First-principles data

With vdW-DF-cx, we obtain for a neutral As-on-Sb antisite in B4PAs2Sb [Pmm2] (32-atom cell, from the pure elements) (remark: doubtful: it includes the strain energy of another functional's geometry) a defect formation energy of -1.1 eV. With HISS, we obtain for the (010) surface of Sc2S2Te [Immm] (5.1 Å film) an electron affinity of 3.4 eV. Calculations on In at a substitutional site (In_Ag) in 3C-Ag (site fraction 1/27) with r2SCAN+D3(BJ) (remark: doubtful) yield a density of states within about 0.4 eV of the Fermi level of 0.304 states/eV per atom. Calculations on Ti5Te8 [C2/m, No. 12] with DFT-r2SCAN yield a lattice constant a of 12.82 Å, a lattice constant b of 7.835 Å and a lattice constant c of 9.276 Å. With r2SCAN0, we obtain for ZrBi2Li2O4Se2 [I4/mmm, No. 139] a calculated band gap of 3.4 eV. Calculations on CaCu2O4 [Pmna] with DFT-PBEsol yield a shear modulus (Hill average) of 37.47 GPa, a Young's modulus (Hill average) of 98.04 GPa and a Poisson's ratio (Hill average) of 0.308. Calculations on HfScN2 [R-3m, No. 166] with PET-OMat-S (machine-learned potential) yield a lowest optical phonon at the zone centre (negative if imaginary) of 173.1 cm⁻¹. With SevenNet-0 (machine-learned potential), we obtain for a neutral In-on-Ba antisite (In_Ba) in In2BaSb [P4mm, No. 99] (pure-element reservoirs, 32-atom supercell) (remark: doubtful: it relaxed to a cell whose proportions differ from the given one's by over 8%) a defect formation energy of 2.2 eV. Calculations on AgRuO4 [I41/a, No. 88] with DFT-PBEsol yield a volume of 12 Å³ per atom. With HSEsol+SOC, we obtain for the (11-20) surface of BaSrIrGa [R3m] (4.3 Å film) (remark: doubtful: it includes the strain energy of another functional's geometry) a surface energy of 0.5 J/m². With DFT-PBEsol, we obtain for ordered Cd0.75Hg0.25O(110) surface [Pmn21, No. 31] (t_film = 9.6 Å) an ionization potential of 6.0 eV. With HSE03, we obtain for pseudobrookite-type TiSc2O5(001) surface (t_film = 10.0 Å) an electron affinity of 3.3 eV. Calculations on a neutral O vacancy (Vac_O) (4-fold site) in V2MnBaLi2O8 [P-3, No. 147] (pure-element reservoirs, 42-atom supercell) with DFT-HSE06 (remark: doubtful: it includes the strain energy of another functional's geometry) yield a defect formation energy of 5.1 eV. Calculations on W6NbTa5(001) surface [Immm, No. 71] (t_film = 20.4 Å) with DFT-HSE06 (remark: doubtful: it includes the strain energy of another functional's geometry) yield a surface energy of 3.2 J/m². With DFT (LDA), we obtain for the (100) surface of RhNiP [P4/nmm] (5.2 Å film) (remark: doubtful: it includes the strain energy of another functional's geometry) a surface energy of 2.2 J/m². With DFT-r2SCAN, we obtain for a neutral Y vacancy (15-fold site) in Y5AgZn2 [Fmmm] (32-atom cell) a density of states within about 0.4 eV of the Fermi level of 1.089 states/eV per atom. With HISS, we obtain for a (10-10) film of Y3Rh2Au3 (about 12 Å thick (on the ordered crystal's own axes), with Ru for the outermost Rh) a work function of 3.4 eV. Calculations on a two-dimensional structure of ordered InTe0.5Se0.5 [P-3m1, No. 164] (1-layer-thick film) with rev-vdW-DF2 yield an energy of formation of -0.3 eV per atom. Calculations on the (311) surface of VIr3 [Pm-3m] (4.6 Å film) with DFT (LDA) yield a density of states within about 0.2 eV of the Fermi level of 1.087 states/eV per atom. With DFT-r2SCAN, we obtain for a Hg atom occupying a B lattice site (Hg_B) (site 3 of 3) in BeB2C2 [Pmmn, No. 59] (site fraction 1/16) a lattice constant a of 5.462 Å, a lattice constant b of 6.312 Å, a lattice constant c of 4.720 Å, a mean distance from the doped site to its 3 nearest neighbours of 2.219 Å and a change in volume per atom of 4.607 %. With MACE-MPA-0 (machine-learned potential), we obtain for a neutral Ba vacancy in BaZnO2 [Cmcm] (32-atom cell, from the pure elements) a defect formation energy of 6.0 eV. Calculations on a neutral O vacancy (V_O) (next to 2 Sn and 2 Zn) in ZnSn2O3 [Pmmn, No. 59] (simulation box of 24 atoms) with DFT-HSE06 yield a calculated widest gap near the Fermi level of 0.801 eV and a calculated gap between filled and empty levels of 0.801 eV. Calculations on a Ti atom occupying a Zr lattice site (Ti_Zr) in Ni2ZrSi2 [I4/mmm, No. 139] (site fraction 1/5) with DFT-PBEsol yield a substitution energy of 1.1 eV. Calculations on TaC [I4/mmm, No. 139] (at a (001) biaxial strain of -1.6%) with DFT-PBEsol yield a lattice constant a of 3.092 Å and a lattice constant c of 4.466 Å.